Computed values

compound	symmetry	case	functional	remark	result
Sn2Zr3Se8	C2/m	-	r²SCAN+SOC	doubtful: it includes the strain energy of another functional's geometry	heat of formation -1.16 eV atom⁻¹
La2Ta2O5Se2	I4/mmm	neutral native La interstitial, pure-element reservoirs, 33-atom supercell	r²SCAN	-	defect formation enthalpy ΔHf -1.35 eV
trinickel phosphide (Ni3P)	P1	Cl dopant on a P site, 1 out of 8	r²SCAN	-	lattice constant a 4.346 angstrom; b 6.660 angstrom; cell length c 6.670 angstrom; average bond length at the dopant site (9 nearest neighbors) 2.410 angstrom; relative change in mean atomic volume 1.674 %
Ga2AlN2P(100) surface	Imm2	slab thickness = 8.5 Å	HISS	-	theoretical direct band gap 3.135 eV
HfCoSi	Pnma	neutral native Si interstitial, pure-element reservoirs, 24-atom supercell	r²SCAN-L	doubtful: it includes the strain energy of another functional's geometry	defect formation enthalpy ΔHf 3.16 eV
CsCu3O2	P-3m1	Mn substituting for Cu, 1 in 18	HSE	-	lattice constant a 5.327 angstrom; cell length c 5.627 angstrom; average bond length at the dopant site (2 nearest neighbors) 1.870 angstrom; relative change in mean atomic volume 1.967 %
MgPt2Al(110) surface	P4/mmm	slab thickness = 6.1 Å	HSE12s+SOC	-	theoretical E_gap 0.00 eV
WS3	Pm-3m	-	vdW-DF-C09	-	longitudinal wave speed cL in a polycrystal 5.956 km/s; polycrystalline transverse sound velocity 3.083 km/s; θD from elastic constants 350.4 K
Au4ZnGe(010) surface	Fddd	slab thickness = 6.7 Å	vdW-DF2	-	mean density of states in a window of roughly ±0.2 eV centred on EF 0.463 states/eV per atom
BaAu2P4	Fddd	Sn dopant on a P site, 1 out of 16	GGA-PBEsol	doubtful: it relaxed to a cell whose proportions differ from the given one's by over 8%	substitutional energy 1.04 eV
ordered K0.25Rb0.75LiTe	I4mm	-	r²SCAN	-	θD from elastic constants 184.6 K
Li3Ag6Au2	C2/m	-	vdW-DF-cx	doubtful: it includes the strain energy of another functional's geometry	heat of formation -0.19 eV atom⁻¹
ordered Mg0.2Cd0.8O(100) surface	I-4	slab thickness = 11.8 Å	GGA-PBEsol	-	theoretical E_gap 0.16 eV
Mg6InSn	P4/mmm	-	TM	doubtful	mean density of states in a window of roughly ±0.4 eV centred on EF 0.437 states/eV per atom
Mg2GaBiO6	R3	neutral vacant Ga site, 40-atom host supercell	GGA-PBEsol	-	net spin magnetization integrated over the cell 2.998 Bohr magnetons; highest spin magnetic moment among all atomic sites 0.471 Bohr magnetons
La2AlSi(100) surface	P21/m	slab thickness = 5.8 Å	LDA	-	mean density of states in a window of roughly ±0.2 eV centred on EF 1.330 states/eV per atom
Ir2CoAl4(0001) surface	R-3m	slab thickness = 19.9 Å	HSE	-	theoretical E_gap 0.00 eV
Cd4STe3	Pmm2	Al substituting for Cd (next to 4 Te), 1 in 16	GGA-PBEsol	-	substitutional energy 0.53 eV
Hf4IrCo3	R-3m	neutral Co-on-Ir antisite defect, 32-atom host supercell	PBEsol+DMFT	-	long-time d-shell moment in the paramagnet (maximum over sites) 0.721 Bohr magnetons; highest instantaneous on-site magnetic moment of the d electrons 1.550 Bohr magnetons
cubic BaFeO3	-	Se dopant on an O site, 8.33% Se substitution	PBEsol+DMFT	-	long-time d-shell moment in the paramagnet (maximum over sites) 4.068 Bohr magnetons; highest instantaneous on-site magnetic moment of the d electrons 4.177 Bohr magnetons
beta-CuCNS	P63mc	Ge dopant on a S site, 1 out of 8	GGA-PBEsol	doubtful	net spin magnetization integrated over the cell 0.249 Bohr magnetons; highest spin magnetic moment among all atomic sites 0.025 Bohr magnetons
FeIr2Pd(11-20) surface	R-3m	slab thickness = 5.4 Å	HSE	doubtful	work function φ 4.84 eV
RbLaS2(11-20) surface	R-3m	slab thickness = 8.5 Å	GGA-PBEsol	-	theoretical direct band gap 2.529 eV
Pd7ZnAs2Te2	I4/mmm	Al dopant on an As site, 1 out of 4	GGA-PBEsol	-	substitutional energy 0.33 eV
Sn2In3AuS8	R3m	neutral vacant In site, pure-element reservoirs, 28-atom supercell	GGA-PBEsol	-	defect formation enthalpy ΔHf 2.11 eV
vanadium(IV) selenide (VSe2)	-	ultrathin sheet	GGA-PBEsol	-	lattice constant a 3.272 angstrom; geometric thickness (center to center of the outermost atoms) 3.184 angstrom
Pt2PdB	Cmcm	-	r²SCAN	-	average volume per atom 13.4 Å^3/atom
YScIn4N6	C2/m	-	GGA-PBEsol	-	hole eff. mass (directional harmonic avg.) 0.448 m_e; Hill-averaged shear modulus GH 100.1 GPa; E_Hill 253.4 GPa; maximum phonon frequency at Γ (simulation cell) 572.5 1/cm; mixing energy relative to ScIn2N3 and YIn2N3 in the Immm structure 2.423 meV atom⁻¹; VRH Poisson's ratio 0.265
La3Ag3In(001) surface	P-1	slab thickness = 14.6 Å	GGA-PBEsol	-	work function φ 3.15 eV
dinickel orthosilicate (Ni2SiO4)	Fd-3m	Nb dopant on a Ni site, 1 out of 8	r²SCAN	doubtful	substitutional energy 0.14 eV
SnC7	P-43m	-	r²SCAN	-	volumetric mass density 5.206 g cm⁻³; mean NN distance 1.714 angstrom; lattice constant a 4.014 angstrom; mean Sn–neighbor distance (4 nearest neighbors) 1.943 angstrom; mean C–neighbor distance (4 nearest neighbors) 1.718 angstrom
Mg5CdSSe5	P31m	-	GGA-PBEsol	-	hole eff. mass (directional harmonic avg.) 0.500 m_e; Hill-averaged shear modulus GH 14.96 GPa; E_Hill 40.82 GPa; stiffness matrix element C11 71.64 GPa; stiffness matrix element C12 42.69 GPa; stiffness matrix element C13 37.07 GPa